trigonal PdAlPaO<sub>6</sub> (space group P312, #149)
functional: r²SCAN shifted to the HSE06 gap
photon energy hν at the 1 per micron onset of direct absorption: 3.44 eV
theoretical onset energy in excess of the band gap E<sub>g</sub>: 0.08 eV
photon energy hν at the 10 per micron onset of direct absorption: 3.77 eV
α<sub>direct</sub> at λ = 589 nm: 0.00 per μm
ideal solar conversion efficiency of a 0.5 micron thick PV cell without phonon-assisted absorption: 1.5 %

K3LaY2Te6 (space group C2/m)
functional: r²SCAN+rVV10
electron effective mass m<sub>n</sub>* (density of states): 1.4 m₀
conduction-band effective DOS at room temperature: 4.2e+19 per cm³
gap to the next-higher conduction band: 0.19 eV
effective mass (holes): 0.62 m₀
DOS effective mass m*<sub>DOS</sub> (holes): 1.1 m₀
valence band effective density of states N<sub>v</sub> at room temperature: 3e+19 per cm³

monoclinic BaBOF<sub>3</sub> (space group P2<sub>1</sub>/c, #14)
functional: r2SCAN
n(F 2p) per atom summed over filled states: 5.7
barycentre of the filled part of the F 2p band referenced to the valence band edge E<sub>v</sub>: -2.62 eV

monoclinic ZnSnGe<sub>2</sub>O<sub>6</sub> (space group C2/c, #15)
functional: r²SCAN shifted to the HSE06 gap
RI (long-wavelength limit): 1.90
optical dielectric constant: 3.62
refractive index n (λ = 589 nm): 1.97
birefringence Δn at long wavelengths: 0.090
optical birefringence at 589 nm: 0.097
Abbe value: 18

tetragonal Zr<sub>3</sub>Ru<sub>2</sub>Zn (space group P4/mmm, #123)
functional: r2SCAN
n(Zr 4d) per atom summed over filled states: 3.1
occupied Zr 4d band center relative to the Fermi level: -2.57 eV
n(Ru 4d) per atom summed over filled states: 7.4
occupied Ru 4d band center relative to the Fermi level: -2.84 eV
n(Zn 3d) per atom summed over filled states: 9.9
occupied Zn 3d band center relative to the Fermi level: -7.44 eV

monoclinic C<sub>12</sub>H<sub>10</sub>Br<sub>2</sub>FeN<sub>2</sub>O<sub>6</sub> (space group P2<sub>1</sub>/c, #14)
functional: r²SCAN+rVV10
minimum iron–oxygen bond distance d<sub>min</sub>: 2.09 Å

langbeinite-type K<sub>2</sub>Ca<sub>2</sub>(SO<sub>4</sub>)<sub>3</sub> (space group P2<sub>1</sub>3, #198)
functional: r2SCAN
theoretical smallest valence-to-conduction band separation at the same k-point: 6.11 eV

tetragonal Rb<sub>2</sub>KHg<sub>2</sub>F<sub>7</sub> (space group I4/mmm, #139)
functional: r2SCAN
electron effective mass: 0.55 m₀